We ran r²SCAN+rVV10 on regular silicon-oxygen bond near the interface of amorphous La2O3 on amorphous SiO2 (2.7 Å into the amorphous SiO2 from interface 1, total charge 0, reaction: Si-O + NH3 → Si-NH2 + H-O) (remark: one path at one site in one model; not checked against measurements) and found that its EIS relative to neutral site + NH3(g) is -0.74 eV, its ETS relative to neutral site + NH3(g) is 1.93 eV and its EFS relative to neutral site + NH3(g) is -0.64 eV.

We ran r²SCAN on an O vacancy near the interface of SiO2 on the polar faces of 4H-SiC (3.5 Å into the amorphous SiO2 from interface 1, the Si face, (0001), of 4H-SiC against SiO2, total charge 0, reaction: Si-Si + NH3 → Si-NH2 + H-Si) (remark: one path at one site in one model; the bonds that change differ from those named; not checked against measurements) and found that its EIS relative to neutral site + NH3(g) is -0.62 eV and its EFS relative to neutral site + NH3(g) is -1.04 eV.

When a regular As-As bond near the Al2O3/As-terminated GaAs(001) interface (1.0 Å into the GaAs from interface 1, the upper As-terminated (001) face of GaAs against Al2O3, total charge 0, reaction: As-As + NH3 → As-NH2 + H-As) is calculated with r²SCAN (remark: one path at one site in one model; not checked against measurements), the EIS relative to neutral site + NH3(g) is -0.73 eV and the ETS relative to neutral site + NH3(g) is 1.22 eV.